DFT results

Mo3TaSe6Te2 in P3m1 | r²SCAN+D3(BJ) | magnetic moment 0.1 Bohr magnetons per atom
In4V in Im-3m | DFT-PBEsol | magnetic moment 0.2 Bohr magnetons per atom
IrGe in Pnma | DFT-r2SCAN | reflectance at 589 nm 44.70 % | 589 nm refractive index 3.353 | optical constant k at λ = 589 nm 2.303 | 193 nm refractive index 2.425 | optical constant k at λ = 193 nm 2.561
Si3CGe2 in Imm2, at 6 GPa | DFT-r2SCAN | near-Fermi-level density of states (DOS, window half-width ≈ 0.2 eV) 0.070 states/eV per atom